Calculated properties

## monoclinic La2Sc3Ga4(1 1 -1) (#14)
r²SCAN+rVV10 results
surface energy γ: 1.37 J/m²

## orthorhombic AgZnInTe3(0 2 1) (#20)
DFT (r2SCAN) results
surface energy γ: 0.34 J/m²